DFT results

γ-CuBr (space group F-43m) was studied in DD-r²SCANH, where its computed smallest direct gap equals 1.659 eV. Measurements on it find a band gap of 2.94 eV (cubic, 293 K).

Within r²SCAN+SOC, intermetallic NbIrPb (space group F4̄3m) is found to have a computed smallest direct gap of 1.309 eV.

hafnium lead oxide (HfPbO₄) (space group Pmmm) was studied in hybrid DFT (HSE06), where its computed smallest direct gap equals 1.718 eV.

stannite Cu₂CdSnSe₄ (space group I4̄2m) (+4.5% [001] uniaxial strain) was studied in HSEsol, where its computed smallest direct gap equals 0.628 eV, its energy relative to the unstrained cell equals 6.371 meV/atom and its uniaxial stress, positive in tension equals 2.014 GPa. As measured, unstrained Cu2CdSnSe4 (tetragonal, I-42m) has a band gap of 0.96 eV.

Within DFT (r2SCAN), LiZnPS₄ (space group I4̄) is found to have a computed smallest direct gap of 3.550 eV.

SiGe₂S₆ (space group Fdd2) was studied in GW (G0W0@PBEsol), where its computed smallest direct gap equals 3.937 eV.

Within mBJ, strontium mercury oxide (Sr₂HgO₃) (space group R3̄m) (lattice parameters set to Ba₂HgO₃ values) is found to have a computed smallest direct gap of 3.228 eV.

Within DD-r²SCANH+SOC, SrCa₅Sb₃At₃ (space group Cm) (pressure: 6 GPa) is found to have a computed smallest direct gap of 2.077 eV.